Calculated properties

Within r²SCAN on HSE06 geometries, substitutional vanadium on the Si site in β-trisilicon tetranitride (charge -2, spin 3/2, about Cs symmetry, nucleus: Si with 4 N at 1.66 to 1.75 Å, 3.18 Å from the atom with the most spin, mean of 2 alike) (remark: the isotropic part lacks core polarization) is found to have an isotropic ²⁹Si hyperfine coupling a of -16.9 MHz and an axial ²⁹Si hyperfine coupling b (A∥ = a + 2b) of -0.68 MHz.
Within DFT-r2SCAN, an O atom (bonded to 1 In, 1 Ga and 2 Zn; 3.06 Å from the defect) at interstitial H (charge +1; as a hydroxyl; nearest metals Ga at 2.5 Å, In at 2.7 Å, Ga at 2.9 Å, In at 3.1 Å and Zn at 3.1 Å) in melt-quenched amorphous InGaZnO₄ (quench rate 3 K/ps) (remark: not checked against measurements; a learned potential made the glass; without the cell's charged background, about 0.2 eV higher per unit of positive charge; with the core hole its sign may differ) is found to have an initial-state O 1s binding-energy shift (relative to its element's mean in the defect-free film) of 0.16 eV and an initial-state O 1s binding-energy shift (relative to the same atom without the defect) of 0.00 eV.
Mg on Hf's site next to Sc on Hf's site in HfZrO4 in Pc (polar orthorhombic phase, Hf and Zr in alternate (001) planes, charge -1) was studied in DFT-r2SCAN (remark: such values missed their lab check), where its initial-state O 1s binding-energy shift from the perfect crystal (one atom 1.0 Å from the defect's centre) equals 2.01 eV, its initial-state O 1s binding-energy shift from the perfect crystal (one atom 1.7 Å from the defect's centre) equals 1.77 eV, its initial-state O 1s binding-energy shift from the perfect crystal (one atom 2.0 Å from the defect's centre) equals -0.57 eV, its initial-state O 1s binding-energy shift from the perfect crystal (one atom 2.5 Å from the defect's centre) equals -0.36 eV, its initial-state O 1s binding-energy shift from the perfect crystal (one atom 2.7 Å from the defect's centre) equals -0.26 eV and its initial-state O 1s binding-energy shift from the perfect crystal (one atom 2.9 Å from the defect's centre) equals -0.36 eV.
Within PBEsol (partly with r²SCAN force constants) + T-matrix and Boltzmann transport, B on Ga's site in alpha-Ga2O3 in R-3c (charge +4, B relaxed off the site, no free-carrier scattering, 1e20 defects/cm³) (remark: the same calculation in r2SCAN missed its lab check on dopants that give free carriers; the defect's scattering is probably a little low; rough, as an atom is too loosely held to be harmonic) is found to have a mean phonon-defect scattering rate (1.5 THz) of 330 ns⁻¹, a mean phonon-defect scattering rate (2 THz) of 230 ns⁻¹, a mean phonon-defect scattering rate (3 THz) of 190 ns⁻¹, a mean phonon-defect scattering rate (4 THz) of 160 ns⁻¹, a mean phonon-defect scattering rate (6 THz) of 190 ns⁻¹ and a mean phonon-defect scattering rate (8 THz) of 190 ns⁻¹.
Within DFT-HSE06, Si_Hf–Sc_Hf in HfO₂ (hafnium dioxide) in Pca2₁, orthorhombic (charge 0, spin 1/2, about C1 symmetry, nucleus: O with 1 Si at 1.86 Å and 2 Hf at 2.09 to 2.21 Å, 2.28 Å from the atom with the most spin) (remark: a lower, rearranged state exists; the electron may be partly the host's own) is found to have a principal ¹⁷O hyperfine value (smallest in size) of -8.27 MHz, a principal ¹⁷O hyperfine value (middle in size) of -8.73 MHz, a principal ¹⁷O hyperfine value (largest in size) of -98.8 MHz and a core-polarization part of the isotropic ¹⁷O hyperfine coupling of 25.4 MHz.
Vacancy-assisted Zr migration in NbB₂ (niobium diboride) in P6/mmm, hexagonal (substitutional on the Nb site, paired with V_Nb) was studied in DFT-r2SCAN (remark: this method missed its lab check; the ideal crystal is unstable in this method), where its activation energy of diffusion at a fixed vacancy concentration equals 6.08 eV.
the reaction SiCl₃* → SiCl₂* + Cl* on Ru/Si-terminated CsCl-type RuSi(110) precovered with 14.4 Si per nm² (in-plane cell area 0.97 nm²) was studied in r²SCAN+rVV10//rev-vdW-DF2 (remark: the same calculation in rev-vdW-DF2 missed its lab check on clean surfaces' barriers; the surface itself rearranges), where its reverse activation barrier from the separately adsorbed products equals 0.70 eV.
the reaction Ru(EtCp)(dmpd)* → Ru(EtCp)* + dmpd* on Ru(10-15) precovered with 1.2 dmpd per nm² (1.69 nm² cell, dmpd: 2,4-dimethylpentadienyl) was studied in harmonic transition-state theory on rev-vdW-DF2 (remark: this method missed its lab check on clean surfaces' barriers; may be too fast, as any rise to the separated fragments isn't counted), where its log10 of the forward rate constant in s⁻¹ (200 °C) equals 11.3, its log10 of the forward rate constant in s⁻¹ (300 °C) equals 11.7, its log10 of the forward rate constant in s⁻¹ (400 °C) equals 11.9 and its log10 of the reaction probability per collision from the gas (300 °C, if the layer doesn't block it) equals 0.0.
thermal ALD of nickel on a Ni(111) surface from Ni(tmeda)Cl₂ (tmeda = N,N,N',N'-tetramethylethylenediamine) followed by H₂ (doses: 10 Pa for 2 s then 100 Pa for 10 s, with 5 s purges, tmeda: tetramethylethylenediamine) was studied in a mean-field microkinetic model on r²SCAN+rVV10//rev-vdW-DF2 (worse than guessing on published processes) (remark: this model missed its lab check; the model has no sink for the precursor's carbon, so any that stays limits growth; the precursor may be bound too weakly, as this method favours another spin; self-limited growth), where its net Ni growth per cycle (300 °C) equals 0.64 atoms/nm² and its net Ni growth per cycle (400 °C) equals 1.3 atoms/nm².
antipolar orthorhombic (Pbca) HfO2 with Sr on 3.12% of the cation sites and Ta on 6.25% of the cation sites (stress-free, one quasi-random Hf29Ta2SrO64 cell) was studied in DFT-r2SCAN (remark: not checked against measurements), where its energy relative to the polar Pca21 phase equals -15.9 meV per formula unit.
(001)-oriented polar orthorhombic ZrO₂ (space group Pca2_1) between short-circuited carbon-terminated TaC(111) electrodes (film thickness 8 cation planes, misfit strain taken up by rock-salt TaC, sharp interfaces, no domain walls, P measured from cubic fluorite) was studied in r²SCAN+rVV10 (remark: this method missed its lab check; an electrode reconstructed; includes any change in the interface's bonding), where its change in the electron barrier on polarization switching (pointing away from the electrode minus toward it) equals -0.34 eV and its effective screening length equals -0.024 Å.
Within r²SCAN+rVV10, a gain peak (mostly the rock of CH3 bonded to N) in the infrared difference spectrum (after less before, reacting groups only, field normal to the surface, 20 cm-1 line width) of the step N-H* + Hf(NEtMe)4 → N-Hf(NEtMe)3* + HNEtMe on Si(100)-2×1 saturated with one NH₂ and one H per dimer (NH₂ groups aligned on one side of the row) (in-plane cell area of 1.2 nm²) (remark: not checked against measurements; the product may have lower forms) is found to have an infrared intensity gained (per cell, as that of one line of the same height) of 8.9 km/mol.
Within DFT-HSE06, an O atom (bonded to 2 Al at 1.74 to 1.79 Å with an angle of 116°; 3.2 Å from the defect's centre; 3.1 Å into the amorphous Al2O3 from the interface at the Si face (0001) of 4H-SiC) at an O vacancy (charge 0; 2.9 Å into the amorphous Al2O3 from the interface at the Si face (0001) of 4H-SiC) in a stack of Al2O3 on 4H-SiC(0001) (remark: one small model of the interface) is found to have an intrinsic-atomic-orbital (IAO) charge of O (ground state) of -0.91 e.
Within r²SCAN+rVV10 with PBEsol's Born charges and ε∞, V-doped anatase TiO₂ (4 V on Ti sites and 1 Ti vacancy per 16 formula units) (lowest-energy configuration found, relaxed to zero stress, space group C2, parent anatase axes with a ≤ b, single domain at 0 K and constant strain) (remark: this method missed its lab check; the cell is polar, so this may be a frozen ferroelectric's response) is found to have a lowest principal static permittivity of 24.9, a middle principal static permittivity of 99.7 and a highest principal static permittivity of 105.
Within transition-state theory on HSE06-D3(BJ)//r²SCAN+rVV10, the reaction O-SiH3* + H2Se → O-SiH2(SeH)* + H2 (co-reactant's ligand exchange; following O-H* + SiH3(NiPr2) → O-SiH3* + HNiPr2; the grafted Si is bonded to one O of the surface) on hydroxylated α-cristobalite SiO₂(101) (single silanols, 4.9 OH/nm²) (in-plane supercell area of 1.63 nm²) (remark: r2SCAN+rVV10 missed its lab check on barriers) is found to have a log10 of the rate of crossing the barrier in s⁻¹ (from the gas at 1 Torr, per free site, 100 °C) of -15.7, a log10 of the rate of crossing the barrier in s⁻¹ (from the gas at 1 Torr, per free site, 200 °C) of -12.1, a log10 of the rate of crossing the barrier in s⁻¹ (from the gas at 1 Torr, per free site, 300 °C) of -9.8, a log10 of the rate of crossing the barrier in s⁻¹ (from the gas at 1 Torr, per free site, 400 °C) of -8.1, a log10 of the rate constant of crossing the barrier in s⁻¹ (from the adsorbed state, 100 °C) of -11.7 and a log10 of the rate constant of crossing the barrier in s⁻¹ (from the adsorbed state, 200 °C) of -7.0.
Within LAK on r²SCAN geometries, an O atom (bonded to 1 In and 2 Ga; 3.66 Å from the defect) at interstitial H (charge +1; as a hydroxyl; nearest metals Ga at 2.2 Å, In at 2.6 Å, In at 2.6 Å, In at 2.7 Å and In at 2.7 Å) in indium gallium oxide (amorphous, 3 In per 1 Ga) (remark: such values missed their lab check; a learned potential made the glass) is found to have a quadrupole coupling C_Q of ¹⁷O of 4.54 MHz.
Within TASK, an ordinary C–C bond carrying an added S atom near the interface of SiO₂ on the polar surfaces of 4H-SiC (model 4) (1.1 Å deep in 4H-SiC, interface 1, Si-face (0001) 4H-SiC/SiO₂) (remark: one site in one model; one charge is only metastable; the defect moves or rebonds away from this site; the same calculation in HSE06 missed its lab check) is found to have a transition level above valence band of 4H-SiC (+2/+1) of -0.07 eV, a transition level above valence band of 4H-SiC (+2/0) of -0.25 eV, a transition level above valence band of 4H-SiC (+1/0) of -0.42 eV, a transition level above valence band of 4H-SiC (0/-1) of 4.19 eV and a transition level above valence band of 4H-SiC (0/-2) of 3.65 eV.
a short-circuited metal-insulator-metal stack (metal: Mo(110), insulator: wurtzite Al₀.₆₇Sc₀.₃₃N(0001)) (8 cation planes thick, ordered alloy with zigzag chains of the rarer cation, bcc Mo strained to fit the film, abrupt single-domain model, with 1/3 N removed and 1/3 O added for each outermost cation at its top interface, polarized toward the top interface) was studied in r²SCAN+rVV10 (remark: not checked against measurements; includes any change in the interface's reconstruction), where its energy change from the stoichiometric interface (relative to N2 and O2 at 0 K, uncorrected) equals -3.02 eV per N replaced.
Within r²SCAN with HSE06 band edges + a polaron self-interaction correction, K on Sc's site in cubic Sc2O3 in Ia-3 (on the 8a site with 6 O neighbours at a mean 2.12 Å, in the growth that favours it most, with chemical potentials relative to the elements of -1.91 eV for K and -8.01 eV for Sc) (remark: not converged with the cell's size; not checked against measurements) is found to have a formation energy with Fermi level at valence band top (charge -1) of 5.58 eV.
A surface Al atom (bonded to 3 N, and to C and Zn of the adsorbate; 1.7 Å below the adsorbate-free surface's top heavy atom; one of 2 alike) beside intact adsorbed ZnEt2 on AlN(0001), with three F for every four top Al atoms (coverage 1.00 per nm²) was studied in PBEsol ΔSCF on r²SCAN+rVV10 geometries (remark: its lab check passed, but had no case like this; the slab has an unscreened polarization field; the slab's own field lowers the top's lines by roughly 0.55 eV against the substrate's; at best metastable, as a reacted form is lower; a bond of the surface opens), where its core-level Al 2p3/2 binding-energy shift (relative to the substrate's own line) equals 0.14 eV.
the gas-phase protonolysis Ir(hfac)(CO)₂ + CH₃OH → Ir(CH₃O)(CO)₂ + Hhfac (Hhfac: hexafluoroacetylacetone (enol), hfac: hexafluoroacetylacetonate) was studied in PW6B95-D3(BJ)//ωB97X-D3(BJ) (remark: the same calculation in ωB97M-V missed its lab check on transition metals' reaction enthalpies), where its reaction enthalpy at 298 K equals 145.1 kJ/mol.
electron-impact dissociative ionization of gaseous Mg(OH)(acac) to neutral Mg(OH) and a rearranged acac⁺ cation, with 2 electrons leaving (acac: acetylacetonato) was studied in B2GP-PLYP-D3(BJ)//ωB97X-D3(BJ) (remark: not checked against measurements), where its thermochemical threshold energy at 0 K equals 13.57 eV.
Te-site-doped 2H-MoTe₂ (P63/mmc) with an atomic ratio O/(Te + O) of 1% (2.6×10²⁰ cm⁻³) (neutral dopants periodically arranged in the layered bulk, cell fixed to the undoped r2SCAN+rVV10 one, spin-orbit interaction omitted) was studied in LAK on r²SCAN+rVV10 geometries (remark: not checked against measurements), where its shift of the valence band edge on doping (aligned at the host's cores) equals 0.035 eV, its spectral weight kept by the valence band edge equals 95 %, its share of the valence band edge on O equals 1.1 %, its shift of the conduction band edge on doping (aligned at the host's cores) equals 0.020 eV, its spectral weight kept by the conduction band edge equals 97 % and its share of the conduction band edge on O equals 0.2 %.
A surface O atom (bonded to Zn, and to In of the adsorbate; 0.7 Å above the adsorbate-free surface's top heavy atom) beside the adsorbed product of the step O-H* + In(NMe2)3 → O-In(NMe2)2* + HNMe2 on hydroxylated wurtzite ZnO(0001), with 5.6 bridging OH per nm² (coverage 0.92 per nm²) was studied in PBEsol ΔSCF on r²SCAN+rVV10 geometries (remark: its lab check passed, but had no case like this; the slab has an unscreened polarization field; the slab's own field lowers the top's lines by roughly 0.2 eV against the substrate's; the product may have lower forms), where its core-level O 1s binding energy (from the vacuum level of the adsorbate-free surface, calibrated to one measured line) equals 531.93 eV and its core-level O 1s binding-energy shift (relative to the substrate's own line) equals -1.59 eV.
Within DD-PBE0 on HSE06 geometries, Ca on Ga's site next to Zn on Ga's site in wurtzite GaN in P63mc (charge -1, spin 1/2, about Cs symmetry, nucleus: Ca with 4 N at 2.21 to 2.26 Å, part of the defect, 2.23 Å from the atom with the most spin) (remark: the isotropic part lacks core polarization) is found to have an isotropic ⁴³Ca hyperfine coupling a of -13.9 MHz and an axial ⁴³Ca hyperfine coupling b (A∥ = a + 2b) of -6.60 MHz.
Within harmonic transition-state theory on optB88-vdW//rev-vdW-DF2, the surface reaction HCl(a) → Cl(a) + H(a) over Si-terminated NbSi₂(10-12) precovered by Cl at 5.2 per nm² (in-plane cell area 1.53 nm²) (remark: the same calculation in rev-vdW-DF2 missed its lab check on clean surfaces' barriers; any barrier to entering the layer is left out) is found to have a log10 of the reaction probability per collision from the gas (300 °C, if the layer doesn't block it) of -1.3.
gaseous CoF(OH) (name: fluoro(hydroxo)cobalt) was studied in binary-encounter-Bethe (BEB) theory on Hartree-Fock orbitals with an ωB97M-V threshold (remark: not checked against measurements; its ionization threshold is unsure), where its electron-impact ionization rate coefficient (Maxwellian electrons, kT = 2 eV) equals 4.3e-17 m³/s, its electron-impact ionization rate coefficient (Maxwellian electrons, kT = 3 eV) equals 4.8e-16 m³/s and its electron-impact ionization rate coefficient (Maxwellian electrons, kT = 5 eV) equals 4.2e-15 m³/s.
Within r²SCAN on r²SCAN+rVV10 geometries, an O atom (in HO3Ru; bonded to H and Ru, and to Ge of the surface) of reacted RuO4 (split into GeHO3Ru (with GeH from the slab, on Ge) and O (on Ge)) on H-terminated Ge(100)-(2×1) (one H per dimer atom) (at a coverage of 0.78/nm²) (remark: other products may be lower; less sure, as electrons probably drifted into a level that the hole pulls down) is found to have a Bader charge of O (with the core hole, counting its charge) of -0.81 e and an adsorbate's gain of Bader electrons with the core hole (which overstates the charge transfer) of 0.59.
Within DFT-HSE06, Pt on Al's site in α-Al2O3 in R-3c (charge -1, spin 1, about C3 symmetry, nucleus: O with 4 Al at 1.81 to 2.01 Å, 4.23 Å from the atom with the most spin, mean of 3 alike) is found to have a principal ¹⁷O hyperfine value (smallest in size) of -1.92 MHz, a principal ¹⁷O hyperfine value (middle in size) of -2.01 MHz, a principal ¹⁷O hyperfine value (largest in size) of -3.30 MHz and a core-polarization part of the isotropic ¹⁷O hyperfine coupling of 0.25 MHz.
Within PBEsol on r²SCAN geometries, lithium in place of an molybdenum atom in amorphous Mo₂C (mean of the per-site values) (remark: not checked against measurements; a learned potential made the glass) is found to have a substitution energy (against bulk Li and bulk Mo) of 0.61 eV.
monoclinic (P21/c) Hf0.75Zr0.25O2 with Ba on 6.25% of the cation sites and compensating vacancies on 3.12% of the O sites (stress-free, one quasi-random Hf23Zr7Ba2O62 cell) was studied in DFT-HSE06 (remark: not checked against measurements), where its computed band gap (counting any defect levels) equals 5.47 eV.
O vacancy with added Cl near the amorphous La₂O₃/amorphous SiO₂ interface (1.8 Å deep in a-La₂O₃, measured from interface 1) was studied in DFT-HSE06 (remark: one site in one model; a nearby site is lower; a lower state of another sort isn't counted; includes a wider rearrangement of the stack; not checked against measurements), where its binding energy (positive if bound) relative to a free Cl atom (charge +1 before and after) equals 5.53 eV.